We ran DFT-r2SCAN on lithium niobite (LiNbO₂) ((101̄0) in-plane biaxial strain of -1%) and found that its static εr is 14.2.